At the ωB97X-D3(BJ) level, gaseous ZrCpBr⁻ (quartet, anion of: bromo(cyclopentadienyl)zirconium) (remark: a ground state's spin is unsure) shows a shortest distance from the central zirconium atom to a ligand carbon atom of 2.447 Å, a longest Zr–C distance from the central atom to a ligand of 2.452 Å, a r(Zr-Br) of 2.630 Å and a ∠Br–Zr–Cp of 179 deg.
According to ωB97X-D3(BJ), gaseous Zr(CH2Ph)Cl3⁻ (doublet, rearranged, anion of: (benzyl)trichlorozirconium) has a shortest Zr–C interatomic distance of 2.292 Å and a shortest Zr–Cl interatomic distance of 2.422 Å.
At the PBE0-D3(BJ) level, gaseous ZrCp(OEt)3 shows a r_min(Zr–C), centre to ligand of 2.534 Å, a longest zirconium-carbon distance from centre to ligand of 2.543 Å, a R(Zr-O), central atom-ligand of 1.936 Å, an IAO atomic charge at the Zr center of 1.52 e and a Q_Bader of the central Zr of 2.50 e.
At the ωB97X-D3(BJ) level, gaseous ZrCpH⁺ (doublet, cation of: (cyclopentadienyl)hydridozirconium) shows a shortest distance from the central zirconium atom to a ligand carbon atom of 2.376 Å, a longest Zr–C distance from the central atom to a ligand of 2.438 Å, a center–ligand internuclear distance R(Zr–H) of 1.817 Å and a Cnt–Zr–H angle (Cnt = cyclopentadienyl centroid) of 101 deg.
At the PBE0-D3(BJ) level, gaseous ZrCp2(NMe2)2 shows a r_min(Zr–C), centre to ligand of 2.536 Å, a longest zirconium-carbon distance from centre to ligand of 2.587 Å, a R(Zr-N), central atom-ligand of 2.088 Å, an IAO atomic charge at the Zr center of 1.32 e and a Q_Bader of the central Zr of 2.24 e.
At the ωB97X-D3(BJ) level, gaseous ZrCpMe⁻ (quartet, anion of: (cyclopentadienyl)(methyl)zirconium) (remark: a ground state's spin is unsure) shows a shortest distance from the central zirconium atom to a ligand carbon atom of 2.347 Å, a longest Zr–C distance from the central atom to a ligand of 2.516 Å and a ∠C–Zr–Cp of 162 deg.
According to PBE0-D3(BJ), gaseous [Zr(nPr)4]2 has a r_min(Zr–C), centre to ligand of 2.238 Å, a longest zirconium-carbon distance from centre to ligand of 2.457 Å, an IAO atomic charge at the Zr center of 1.32 e, a Q_Bader of the central Zr of 2.17 e and a M···M distance (M = central atom) of 3.151 Å.